First-principles data

Calculations on the 6-cation-layer free-standing (0001) slab of hexagonal wurtzite AlN (P63mc) (2×2 in-plane supercell, A = 33 Å², 4 OH⁻ added to the positive termination and an equal number of H⁺ to the negative one) with r2SCAN+rVV10 (remark: not checked against measurements) yield a mean bond length in cation layer 1 (counted from the polarization's positive face) of 2.015 Å, a mean bond length in cation layer 2 (counted from the polarization's positive face) of 1.856 Å, a mean bond length in cation layer 3 (counted from the polarization's positive face) of 1.894 Å, a mean bond length in cation layer 4 (counted from the polarization's positive face) of 1.893 Å, a mean bond length in cation layer 5 (counted from the polarization's positive face) of 1.894 Å and a mean bond length in cation layer 6 (counted from the polarization's positive face) of 1.880 Å.
With DD-PBE0 on HSE06 geometries, we obtain for a Ga vacancy neighboring Ge replacing Ga in beta-Ga₂O₃ (charge 0, spin 1, on the Ga site with 4 O at a mean 1.84 Å and the Ga site with 4 O at a mean 1.84 Å, about C2h symmetry, nucleus: Ge with 6 O at 1.90 to 1.93 Å, part of the defect, 3.72 Å from the atom with the most spin) a quadrupole coupling eQVzz/h of ⁷³Ge of -14.1 MHz and a net spin on the atom (in its Voronoi cell) of 0.000 electrons.
Calculations on YNi4B (P6/mmm) (r2SCAN structure) with DFT (PBEsol) yield a product ρλ of resistivity and mean free path (constant mean free path, along a) of 24.2 ×10⁻¹⁶ Ω m², a product ρλ of resistivity and mean free path (constant mean free path, along c) of 9.31 ×10⁻¹⁶ Ω m² and a product ρλ of resistivity and mean free path (constant mean free path, from the conductivity's mean over directions) of 15.8 ×10⁻¹⁶ Ω m².
Calculations on an O atom (bonded to 3 In; 3.43 Å from the defect) at an O vacancy holding one H (charge +1; as H on metal; the missing O was bonded to 2 In, 1 Ga and 1 Zn; nearest metals In at 2.1 Å, Zn at 2.2 Å, In at 2.2 Å, Ga at 2.5 Å and Zn at 3.0 Å) in amorphous InGaZnO_x (In/Ga/Zn molar ratio 2/1/1) with HSE06 on r2SCAN geometries (remark: such values missed their lab check; a learned potential made the glass) yield a quadrupole coupling C_Q of ¹⁷O of 4.45 MHz.
With HSE06 on r2SCAN+rVV10 geometries, we obtain for rock-salt AlN doped with 33.3 at.% Ga (cation basis) (σ = 0, single SQS configuration, Al₃₂Ga₁₆N₄₈) (remark: not checked against measurements) a highest filled level relative to the wurtzite phase's (aligned at the anions) of 0.64 eV and a lowest empty level relative to the wurtzite phase's (aligned at the anions) of 0.02 eV.
Calculations on RhAs (Pnma) (r2SCAN structure, axes b < a < c) with LAK yield a ballistic conductance per area (across the (111) plane) of 0.368 ×10¹⁵ S/m².
Calculations on an O atom (neighbours Zn at 1.94 Å (which has 4 O), Zn at 1.96 Å (3 O), In at 2.20 Å (5 O), Zn at 2.21 Å (5 O); 2.81 Å from the defect) at an O vacancy (charge +1; the missing O was bonded to 1 In and 3 Zn; nearest metals Zn at 1.9 Å, Zn at 2.0 Å, Zn at 2.1 Å, In at 2.2 Å and Zn at 3.1 Å) in amorphous indium-zinc oxide (1:3 In:Zn) with HSE06 on r2SCAN geometries (remark: a learned potential made the glass; it may ionize in a larger cell; this form is never the stable one in HSE06) yield a net s spin on the atom (in its PAW sphere) of 0.006 electrons and a net p spin on the atom (in its PAW sphere) of 0.050 electrons.
Calculations on the reaction AlMe3 → AlMe2* + Me* (AlMe3 = trimethylaluminium) at a full inhibitor layer of acetic acid (bound by AcOH → C2H3O2* + ½ H2; 6.7 per nm²) on pristine Cu(111) (1.48 nm² surface unit cell, gas-phase pressure of 10 Pa) with transition-state theory on r2SCAN+rVV10 (remark: not checked against measurements; from a constrained structure, not a true saddle; the inhibitors move aside, over an unknown barrier; with estimated vibrations) yield a log10 of the net rate per site in s⁻¹, ignoring competing reactions (150 °C) of 1.1, a log10 of the net rate per site in s⁻¹, ignoring competing reactions (250 °C) of 0.9 and a log10 of the net rate per site in s⁻¹, ignoring competing reactions (350 °C) of 0.5.
Calculations on the aqueous half-reaction [Ir(NH3)2(H2O)4]⁴⁺ + e⁻ ⇌ [Ir(NH3)2(H2O)4]³⁺ with r2SCAN-D4/SMD//B3LYP-D4 with 12 explicit outer waters (remark: the method's mean absolute error on like measurements is 0.30 V; a ligand is largely a radical, so the oxidation state is only formal) yield a standard reduction potential vs SHE of 3.30 V.
With rev-vdW-DF2, we obtain for Ru(CH3)F4 adsorbed on Ru(0001) (remark: some starts fell apart, so it may be short-lived) a net Bader charge on the adsorbate of -1.30 e, a work function change on adsorption (one adsorbate per 1.02 nm²) of 0.77 eV and a highest harmonic wavenumber of the adsorbate of 3021 cm-1.
With optB88-vdW//rev-vdW-DF2, we obtain for cyclo[C(CHCH₃)CHCHCHCH]* on Al/Co-terminated CoAl(110) (remark: the same calculation in rev-vdW-DF2 missed its lab check) an adsorption energy (negative if bound) of -2.23 eV and a formation energy (against CH4(g) and H2(g)) of 5.98 eV.
With r2SCAN ΔSCF on r2SCAN+rVV10 geometries, we obtain for a surface N atom (bonded to Ta, and to C of the adsorbate; 1.6 Å above the adsorbate-free surface's top heavy atom) beside reacted CO (turned into CNO (with N from the slab, on Ta)) on bare cubic TaN(100), distorted (coverage 0.65 per nm²) (remark: its lab check passed, but had no case like this; the thin slab distorts; the surface is metastable, as it has a lower form; includes a rearrangement of the slab; the slab is probably too thin, so it may be 0.4 eV off; other products may be lower) a core-level N 1s binding energy (from the Fermi level, calibrated to one measured line) of 398.76 eV, a core-level N 1s binding-energy shift (relative to the substrate's own line) of 0.34 eV, an initial-state part of the N 1s shift (relative to the substrate's own line) of -1.15 eV and a final-state (screening) part of the N 1s shift (relative to the substrate's own line) of 1.49 eV.